Simulation summary

cleavage of the CH3–I bond in gas-phase CH3I was studied in CCSD(T)//ωB97X-D3(BJ) (remark: not checked against measurements), where its bond dissociation energy at 0 K equals 2.31 eV.
The reaction Ru(acac)3 → Ru(acac)2* + acac* (Ru(acac)3 = tris(acetylacetonato)ruthenium) on amorphous Ta2O5 surface bearing 4.7 OH groups per nm² (1.27 nm² cell, gas at 10 Pa) was studied in transition-state theory on HSE06-D3(BJ)//r²SCAN+rVV10 (remark: r2SCAN+rVV10 missed its lab check on sticking probabilities; a lower path may exist; crowded by its periodic images; one patch of a glass that a learned potential made; other bonds change too; the product can fall back, so it assumes a further step that takes 1 s; the saddle may be that of another motion; the slab has a lower form; with estimated vibrations), where its log10 of the net rate per site in s⁻¹, ignoring competing reactions (150 °C) equals -20.3, its log10 of the net rate per site in s⁻¹, ignoring competing reactions (250 °C) equals -16.3, its log10 of the net rate per site in s⁻¹, ignoring competing reactions (350 °C) equals -15.0 and its log10 of the net rate per site in s⁻¹, ignoring competing reactions (450 °C) equals -15.3.
Within B2GP-PLYP-D3(BJ)//ωB97X-D3(BJ), the gas-phase dissociative ionization e⁻ + EtCpH → C6H7⁺ (SMILES [CH2]C1=CC=CC1) + CH3 + 2 e⁻ (parent molecule: 1-ethylcyclopentadiene) (remark: this method's mean absolute error is over its lab check's limit) is found to have a thermochemical threshold energy at 0 K of 9.70 eV.
The etch reaction LaF3(s) + 3 C2H6(g) → La(C2H5)3(g) + 3 HF(g) of LaF3(s) in P-3c1 was studied in ωB97M-V//r²SCAN+rVV10 (remark: only r2SCAN+rVV10 has a lab check's verdict), where its overall reaction energy per atom removed equals 13.09 eV.
the CH3O* → CH3* + O* step on the Si-terminated RhSi(011) slab (MnP prototype, axes b < a < c) was studied in harmonic transition-state theory on rev-vdW-DF2 (remark: this method missed its lab check on barriers), where its log10 of the forward rate constant in s⁻¹ (200 °C) equals -10.6, its log10 of the forward rate constant in s⁻¹ (300 °C) equals -6.6, its log10 of the forward rate constant in s⁻¹ (400 °C) equals -3.8 and its log10 of the backward rate constant in s⁻¹ (300 °C, per site at unit coverages) equals -5.7.
A Ga atom (bonded to 4 O at 1.84 to 1.89 Å) in amorphous multicomponent oxide with In, Ga and Zn cations in a mole ratio of 1:2:1 (defect-free, quenched sample 3) was studied in r²SCAN with semicore states (remark: such values missed their lab check; a learned potential made the glass), where its quadrupole coupling C_Q of ⁷¹Ga equals -9.9 MHz.
Cu(CF3C(O)CC(CF3)O)* → Cu* + CF3C(O)CC(CF3)O* on θ-CuAl2(001) (Al termination) was studied in RPBE//rev-vdW-DF2, where its activation barrier from the adsorbed reactant equals 0.60 eV.
Within HSE06 on r²SCAN+rVV10 geometries, In replacing Al at the 180° (10-10) DW in wurtzite-phase AlN (the zigzag inversion boundary IDB*, charge 0, one defect per 185 Å² of wall, wall moving held flat) (remark: not checked against measurements) is found to have a barrier for the wall to step through the defect (easier direction) of 6.060 eV, a barrier for the wall to step through the defect (harder direction) of 6.135 eV, a highest overall climb for the wall to pass the defect (easier direction) of 6.214 eV, a highest overall climb for the wall to pass the defect (harder direction) of 6.223 eV and a barrier for the same area of wall without the defect of 5.947 eV.
Yttrium at the gallium position (Y_Ga) in corundum-type Ga2O3 (neutral) was studied in r²SCAN, where its displacement of Y from the lattice site equals 0.20 Å.
a 3-layer stack of InSe in AbbA CaaC AbbA stacking (sites lettered from the bottom, anions in capitals) was studied in DFT-LDA (remark: not checked against measurements; the LDA lacks long-range dispersion), where its interlayer binding energy (per interface) equals 10.24 meV/Å².
Within one-shot HSE06 on r²SCAN+rVV10 orbitals and geometries, a free-standing (101) slab of polar orthorhombic (Pca21) ZrO2 with 8 cation layers (polar axis c, at -1.5% biaxial strain, with 1 × (OH⁻ added on the positive face and H⁺ added on the negative face) per 36 Å² cell) (remark: not checked against measurements) is found to have a surface energy (mean of both faces, relative to the equally strained crystal and free H2O at 0 K) of 1.1 J/m², an energy relative to the bulk monoclinic (P21/c) phase without strain and free H2O at 0 K of 388.7 meV per cation and an energy of the equally strained crystal that it was cut from relative to the bulk monoclinic (P21/c) phase without strain of 78.3 meV per cation.
Within scalar-relativistic LDA, an isolated neutral K–Hg atom pair (lowest electronic state found, head-on collision, by centre-of-mass energy) (remark: not checked against measurements) is found to have a distance of closest approach (at 1000 eV) of 0.631 Å and a distance of closest approach (at 3000 eV) of 0.4436 Å.
Within LAK + Landauer transport, S at the Σ5 (210)[001] symmetric tilt grain boundary in fcc Ir (substituting for Ir, 1.21 solute atoms per nm²) (remark: the same calculation in r2SCAN missed its lab check on pure metals' clean boundaries; may not be converged) is found to have a specific resistance added to the clean boundary's of 0.104 fΩ m², a specific resistance of 0.589 fΩ m², a mean electron reflection probability of 54.3 % and a Landauer conductance per area of 0.9223 ×10¹⁵ S/m².
O interstitial in amorphous Ga-Zn-O (Ga:Zn = 2:1) (at a site where it rests at charge 0 as a peroxide ion, with O bonded to Ga at 1.89 Å, Ga at 2.00 Å, Zn at 2.45 Å, and O bonded to Zn at 1.97 Å, Ga at 2.07 Å) was studied in r²SCAN (remark: a learned potential made the glass; not checked against measurements, and a related check on crystals missed; a single hole may be bound too weakly; one site in one model), where its effective correlation energy U equals -0.45 eV.
gaseous IrI(CO) (name: carbonyliodoiridium) was studied in B2GP-PLYP-D3(BJ)//ωB97X-D3(BJ) (remark: a ground state's spin is unsure), where its electronic energy of the singlet relative to the triplet equals -0.19 eV.
Within ωB97M-V//ωB97X-D3(BJ), the gas-phase dissociation AlMe2Ph⁺ → AlMe2⁺ + Ph (remark: not checked against measurements) is found to have a dissociation energy at 0 K of 1.52 eV.
Within r²SCAN + spin-orbit coupling, NbVP in Pnma (r2SCAN structure, axes b < a < c) is found to have a product ρλ of resistivity and mean free path (constant mean free path, along a) of 9.50 ×10⁻¹⁶ Ω m², a product ρλ of resistivity and mean free path (constant mean free path, along b) of 12.5 ×10⁻¹⁶ Ω m², a product ρλ of resistivity and mean free path (constant mean free path, along c) of 14.4 ×10⁻¹⁶ Ω m² and a product ρλ of resistivity and mean free path (constant mean free path, from the conductivity's mean over directions) of 11.8 ×10⁻¹⁶ Ω m².
Within HSE06 ΔSCF on r²SCAN+rVV10 geometries, a Cl atom (bonded to Hf of the surface; accepting an H bond from O) of reacted SOCl2 (split into ClO2S (with O from the slab, on Hf) and Cl (on Hf)) on amorphous HfO2 bearing 6.7 OH groups per square nanometer (coverage 0.84 per nm²) (remark: its lab check passed, but had no case like this; one small patch, and a learned potential made the glass; other products may be lower) is found to have a core-level Cl 2p3/2 binding energy (from the vacuum level of the adsorbate-free surface, calibrated to one measured line) of 201.95 eV.
Within r²SCAN-D4//ωB97X-D3(BJ), cleavage of the SO2–F bond in gas-phase SO2F (remark: not checked against measurements) is found to have a bond dissociation energy at 0 K of 2.16 eV.
Within r²SCAN+rVV10, the reaction Si-O + H2 → Si-H + H-O of one molecule with one Si-O bond in organosilicate glass (SiCOH) with one methyl group to three Si (modelled as Si30C10O55H30) (at one 1.62 Å bond picked for a low transition state, with the attacked Si bonded to 4 O, and the leaving O to 2 Si at an angle of 122° to the bond, with the molecule beside it, before it reacts) (remark: the glass is a bond-switching model) is found to have a distance from the attacked Si to the leaving O of 1.62 Å, a distance from the attacked Si to the molecule's attacking H of 4.21 Å, a distance from the molecule's attacking H to the transferred H of 0.74 Å and a distance from the leaving O to the transferred H of 3.29 Å.
Within r²SCAN, an In atom (bonded to 5 O at 2.01 to 2.36 Å) in indium zinc oxide (amorphous, 1 In per 1 Zn) (defect-free, quenched sample 4) (remark: such values missed their lab check, which had only other elements; a learned potential made the glass) is found to have a quadrupole coupling C_Q of ¹¹⁵In of -411 MHz and a field-gradient asymmetry η of 0.67.
Within HSE, the peroxide state of self-trapped holes (charge +2) in amorphous Ga-Zn oxide with cation ratio Ga:Zn = 5:1 (on atoms within a few Å of an O site at the top of the valence band, originally bonded to Ga at 1.81 Å, Zn at 1.88 Å, Zn at 1.96 Å, Fermi level at the conduction band minimum, against the perfect film) (remark: a learned potential made the glass; not checked against measurements, and a related check on crystals missed; one site in one model) is found to have a formation energy (charge +2) of 5.50 eV.
the aqueous conversion of [Zn(C3H4N2)2(H2O)4]²⁺ (octahedral, singlet, ligand bound by 2 ring N, protonated at ring N ×2) to [Zn(C3H4N2)2(H2O)3]²⁺ (trigonal bipyramidal, singlet, ligand bound by 2 ring N, protonated at ring N ×2) (balanced by liquid water; ligand, in any protonation state: pyrazole) was studied in PBE0-D3(BJ)/SMD//B3LYP-D4 with no outer waters (remark: not checked against measurements), where its standard Gibbs energy change at 25 °C equals -0.1 kJ/mol.
Within transition-state theory on rev-vdW-DF2//r²SCAN+rVV10, tetrakis(dimethylamido)hafnium adsorbed on a full inhibitor layer of benzenethiol (bound by PhSH → C6H5* + S* + ½ H2; 1.9 per nm²) on clean (0001) surface of ruthenium (1.57 nm² cell, gas at 10 Pa) (remark: not checked against measurements; with estimated vibrations) is found to have a log10 of the equilibrium fractional coverage by the intact molecule, ignoring reactions (250 °C) of -8.9.